Simulation summary

[HSE06@PBE] 3C-SiC (space group F-43m), (110) surface, 9.3 Å film, hydrogen-capped: calculated energy gap = 2.99 eV [experiment: bulk SiC (3C, F-43m): band gap 2.3 eV (indirect)]
[r²SCAN] BaFeNiAl9 (space group P-6m2), neutral Ni interstitial, 24-atom cell, from the pure elements (remark: doubtful: it includes the strain energy of another functional's geometry): defect formation energy = 0.55 eV
[r²SCAN] rhombohedral ordered Hf₀.₅Ti₀.₅H₂ (space group R3̄m): mean density of states in a window of roughly ±0.4 eV centred on EF = 0.355 states/eV per atom
[MACE-MPA-0 (machine-learned potential)] rhombohedral ordered Mg₀.₅Zn₀.₅Se (space group R3̄m): E_f = -0.82 eV per atom
[r2SCAN+D3(BJ)-ATM] Pt2Al3 (space group P-3m1), (10-10) surface, 10.9 Å film: mean density of states in a window of roughly ±0.2 eV centred on EF = 0.256 states/eV per atom
[LDA] Ti2GaSi, (010) film, about 10 Å thick (on the ordered crystal's own axes), with Cd for the outermost Ga: mean density of states in a window of roughly ±0.2 eV centred on EF = 0.983 states/eV per atom, degree of spin polarisation around EF = 0.16 %, largest atomic spin magnetic moment = 0.772 Bohr magnetons
[r2SCAN+D3(BJ)] rhombohedral ordered In₀.₅Al₀.₅P₀.₅Sb₀.₅(112̄0) surface (space group R3m), 6.4 Å slab (remark: doubtful: it includes the strain energy of another functional's geometry): γ_surf = 0.80 J/m2
[PBEsol] triclinic LiBeBO₃ (space group P1̄): calculated direct band gap = 6.243 eV
[PBEsol] pyrite-type PdSe₂, neutral V_Pd, 24-atom supercell, Se-rich conditions (remark: doubtful: it includes the strain energy of another functional's geometry): defect formation energy = 0.14 eV
[HSE06@PBE] monoclinic Li₂LuBiS₄(010) surface (space group C2/m), 9.6 Å slab: calculated energy gap = 1.89 eV
[PBE+D3(BJ)] trigonal ordered InSe₀.₇₅S₀.₂₅ (space group P3m1), neutral Liᵢ, 32 atoms/cell: calculated maximum bandgap in the neighbourhood of the Fermi energy = 0.356 eV, calculated E_gap (HOMO-LUMO) = 0.000 eV
[PBE+D3(BJ)] tetragonal SnCuO₂ (space group P4mm), atomically thin sheet, 1-layer-thick film: cleaving energy = 0.36 J/m2